DFT results

Calculations on ZnCuCa2 (Amm2) with r2SCAN yield a bulk modulus of 37 GPa.
With r2SCAN, we obtain for MoNbBa2N5 (Cmc21) a bulk modulus of 90 GPa.
Calculations on Ga3Ir2 (P-3m1) with r2SCAN yield a bulk modulus of 188 GPa.
With r2SCAN, we obtain for HfLa2CaP4 (P2/m) a bulk modulus of 83 GPa.
With r2SCAN, we obtain for AlRh6Ti (P4/mmm) a bulk modulus of 247 GPa.
Calculations on Ga4Rh5Ti (P4/mmm) with r2SCAN yield a bulk modulus of 211 GPa.
With r2SCAN+rVV10, we obtain for C12H24Si3 (Fdd2) a bulk modulus of 9 GPa.
With r2SCAN, we obtain for In4Ca9N (I4/m) a bulk modulus of 32 GPa.